First-principles data

- largely disordered La/amorphous HfO2 stack, with 4.5 interfacial O atoms per nm²: r2SCAN (remark: a learned potential made the glass; this method failed its lab check) metal gate effective work function 3.333 eV
- CaZr on amorphous ZrO2: r2SCAN (remark: a learned potential made the glass; this method failed a lab check: effective work function on HfO₂) metal gate effective work function 3.590 eV
- tetragonal TiAl (001)/tetragonal Cu2ZnSiTe4 (001): r²SCAN+rVV10 shortest film–substrate distance 2.52 angstrom, interface dipole barrier -0.06 eV
- Nb3Te on 6H-SiC (0001): r²SCAN with HSE06 band edges (remark: this method failed its lab check) φBn 0.62 eV, φBp 2.29 eV
- Pt_Ti substitutional defect at the interface between Ti5Si3(0001) and Si(111), incorporated dose: 0.49x10^14 at/cm2: r2SCAN (remark: another sort of site lies lower; an idealized interface; this method failed its lab check) dopant-induced shift of the electron Schottky barrier -0.02 eV
- V3Pt on O-terminated diamond (100): r2SCAN γ_int -2.65 J m-2
- cubic ZrIr3 (100)/cubic LiF (100) interface: r²SCAN+rVV10 with HSE06 band edges (remark: this method failed a lab check: a barrier's change between two metals on one substrate) φBn 5.06 eV, φBp 6.79 eV
- trigonal Te (10-10)/cubic LaP (100): r²SCAN+rVV10 work of separation (WoS) 0.62 J m-2, shortest film–substrate distance 2.55 angstrom, interface dipole barrier 1.06 eV
- LaInO3 in Pnma: HSE06 computed spin-orbit-corrected bandgap Eg 4.36 eV
- N in place of Ge at the interface of NiGe(101) on Ge(111), 1.79×10¹⁴ per cm²: HSE06 (remark: another sort of site lies lower; an idealized interface; the same calculation in r2SCAN failed its lab check) segregation energy relative to bulk germanium -2.15 eV, dopant energy at the interface relative to that in bulk NiGe -2.56 eV, partition energy ΔE_part (NiGe − Ge) 0.41 eV
- Pt2Si on Si (111), with Se segregation: r²SCAN with HSE06 band edges (remark: this method failed its lab check) φBn 0.36 eV, φBp 0.76 eV
- cubic NiSi2 (111)/rhombohedral PdCoO2 (0001): r²SCAN+rVV10 work of separation (WoS) 4.84 J m-2, shortest film–substrate distance 2.19 angstrom, contact potential Vc 0.01 eV
- tetragonal Sn (110)/tetragonal Si3Ge (210) [diamond structure (310)]: r²SCAN+rVV10 (remark: this method failed a lab check: work of separation) work of separation (WoS) 1.58 J m-2
- hexagonal Ru2B3 (10-10)/tetragonal HfSiO4 (100): r²SCAN+rVV10 shortest film–substrate distance 1.45 angstrom, interface dipole barrier 0.64 eV
- cubic GaAs (110) on top of hexagonal Si3N4 (10-10): r²SCAN+rVV10 with HSE06 band edges valence band offset Ev(GaAs) − Ev(Si3N4) 1.04 eV, conduction band offset Ec(GaAs) − Ec(Si3N4) -3.45 eV
- Pb (001)–ZrSiO4 (101) interface: r²SCAN+rVV10 metal–substrate distance 2.63 angstrom